With GGA-PBEsol, we obtain for the step along [1-10] on the (110) surface of RuAl (Pm-3m) (unreconstructed, one layer high, from the vicinal (3 3 -1) surface with terraces 8.9 Å wide, second lowest-energy edge termination in PBEsol at midway chemical potentials, whose least coordinated atom is Ru with 7 neighbours, with 0.5 fewer Al atoms per period than the crystal and its terraces would have, mean over the Ru atoms with 10 neighbours within 3.09 Å) a displacement u⊥ from the bulk lattice site (normal to the vicinal plane, positive outwards) of -0.03 angstrom, an average bond length change relative to bulk of -1.1 % and a centre of gravity of the occupied d states referenced to the Fermi energy of -1.96 eV.

Calculations on the [1-10]-oriented step edge on the (110) face of cubic AlNi (Pm-3m, #221) (unreconstructed monolayer-high step on vicinal (5 5 -1) with 14.3 Å wide terraces, second most favorable edge termination in PBEsol at the midpoint of the chemical potential range, 7-fold Ni as its least coordinated atom, Al-deficient by 0.5 atoms per step repeat compared with bulk plus terraces, at the 11-fold coordinated Al atom with a 2.98 Å bond cutoff) with GGA-PBEsol yield a displacement u⊥ from the bulk lattice site (normal to the vicinal plane, positive outwards) of 0.17 angstrom and an average bond length change relative to bulk of 1.5 %.

With r²SCAN, we obtain for the (100) surface of MoSi2 (I4/mmm) (C11b structure, 16.0 Å slab, relaxed in the 1×1 cell, cut between atomic planes 1.60 Å apart, with Mo and Si outermost on both sides, for the Si atom 1.48 Å below the outermost atom) a z − z_bulk (z along the outward surface normal) of 0.03 angstrom, a lateral displacement relative to the bulk-terminated position of 0.01 angstrom, a Bader charge of -0.01 e and a shortest Si-Mo interatomic distance of 2.507 angstrom.

Calculations on B-steps, running along a close-packed direction with triangular microfacets, on the (111) surface of CoSi2 (Co atom with 6 neighbours inside a radius of 2.76 Å, unreconstructed fluorite lattice, single-height step modelled by a stepped (553) surface, terraces 14.1 Å across capped by a whole Si-Co-Si triple layer, third most favourable edge in PBEsol with chemical potentials halfway between their limits, 4-coordinate Co as its most undercoordinated atom, 1 Si atom missing per repeat compared with the bulk and terraces) with GGA-PBEsol yield a displacement u⊥ from the bulk lattice site (normal to the vicinal plane, positive outwards) of 0.02 angstrom, an average bond length change relative to bulk of 0.3 % and a centre of gravity of the occupied d states referenced to the Fermi energy of -1.95 eV.